First-principles data

tetragonal Ir-Cu compound IrCu7 in P4/mmm, +1.8% [100]/[001] shear strain by PET-OMat-S (machine-learned potential) => E_strain 1.102 meV/atom, shear component of the stress tensor 1.610 GPa
orthorhombic ordered CaAl1.5Ga2.5 in Amm2, (010)-plane biaxial strain: +3% by DFT (PBEsol) => electronic DOS in a window of about ±0.2 eV centered on the Fermi energy 0.236 states/eV per atom, direction-averaged in-plane stress σip (positive for tension) 3.201 GPa
orthorhombic Au-Ga-Bi compound Au6GaBi in Pmm2 by DFT (PBEsol) => volume per atom 18.9 Å^3/atom
AgNbO3 in C2/m by DFT (r2SCAN) => Voigt–Reuss–Hill shear modulus 22.84 GPa, E_Hill 61.55 GPa, ν_VRH 0.347, longitudinal wave velocity of the polycrystalline aggregate 4.099 km s⁻¹, vt (polycrystal) 1.984 km s⁻¹
rhombohedral indium aluminum antimonide (In4Al3Sb7) in R3m, R3m chemical order, 43% hetero-pairs by DFT (PBEsol) => relative energy vs. the R3m ordering with 29% heteroatomic pairs -0.799 meV/atom
cubic Cu-Sn compound CuSn3 in Pm-3m by DFT (PBEsol) => formation energy per atom 0.20 eV/atom
monoclinic Ag4 Ge2 Hg1 O7 in Cc by optPBE-vdW (remark: doubtful: it includes the strain energy of another functional's geometry) => formation energy per atom -0.86 eV/atom
tetragonal Cs1 K1 Na2 P4 Zn4 in I4mm by DFT (PBEsol) => calculated direct gap Eg,dir 0.603 eV